hafnon (hafnium silicate), cobalt atom occupying a hafnium lattice site, total magnetic moment 6 μB for q = +1 and 5 μB for q = 0 | HISS (remark: the same atoms are lower as another defect; the spin is unsure; such values missed their lab check) | E$_{em}$ for electron capture at q = +1 (vertical, if radiative): 5.73 eV | vertical optical ionization energy, hole to the valence band, initial charge state +1: 2.48 eV
α-cristobalite SiO$_2$(101) with 4.9 Q³ silanols/nm², Ga atom (bonded to 3 C, and to O of the surface) of intact adsorbed Ga(iPr)3, adsorbate coverage of 0.61 per nm² | r²SCAN on r²SCAN+rVV10 geometries | ground-state Bader charge of Ga: 1.27 e | Bader charge on core-ionised Ga, counting the hole's positive charge: 1.50 e | Bader electrons gained by the adsorbate upon core-hole creation (overestimates the charge transfer): 0.09